With LDA, we obtain for oxygen-deficient ferroelectric o-phase HfO2 (Pca2_1), uncompensated, O-site vacancy fraction 1.56% (film orientation: (001), biaxial strain: +2%, cell: Hf32O63, single domain, long axis: 1, polarization direction (fluorite reference): 3) (remark: not checked against measurements) a piezoelectric constant e33 of -2.15 C/m², a piezoelectric constant e31 of -2.07 C/m², a piezoelectric constant e32 of -1.55 C/m², a piezoelectric constant e15 of -0.40 C/m² and a piezoelectric constant e24 of 0.56 C/m². With harmonic transition-state theory on r²SCAN+rVV10//rev-vdW-DF2, we obtain for the elementary step CHOH* + * → HCO* + H* on Ru(10-11) (remark: the same calculation in rev-vdW-DF2 missed its lab check on barriers) a log10 of the forward rate constant in s⁻¹ (200 °C) of 7.9, a log10 of the forward rate constant in s⁻¹ (300 °C) of 8.9, a log10 of the forward rate constant in s⁻¹ (400 °C) of 9.6 and a log10 of the backward rate constant in s⁻¹ (300 °C, per site at unit coverages) of -1.7.